α-PbF$_{2}$ (space group Pnma) | DFT-LDA | energy relative to the fluorite structure 1.120 meV/atom
CaF$_{2}$ (space group Pnma) | PET-MAD-S 1.6 (machine-learned potential) | energy relative to the fluorite structure 32.69 meV/atom
hexagonal BaF$_{2}$ | PET-MAD-S 1.6 (machine-learned potential) | energy relative to the fluorite structure 91.85 meV/atom
Ni2In-type SrF$_{2}$ | RPA@r2SCAN | energy relative to the fluorite structure 151.8 meV/atom